| Crystal | Space group | System | Method | V_rel(pair) − ΣV_rel(isolated defects) [Å^3] | Maximum host-atom displacement [angstrom] | QTAIM atomic charge q(Ta) [e] | d_min(Ta-Mo) [angstrom] | Ta off-site displacement [angstrom] | QTAIM atomic charge q(N) [e] |
|---|---|---|---|---|---|---|---|---|---|
| molybdenum | Im-3m, #229 | substitutional-interstitial Ta-N pair (Ta on the Mo site), 108-site supercell, pair separation 1.96 Å, 4 common host neighbors, N coordinated by 5 Mo | r²SCAN | 0.3 | 0.36 | 0.80 | 2.64 | 0.35 | -1.55 |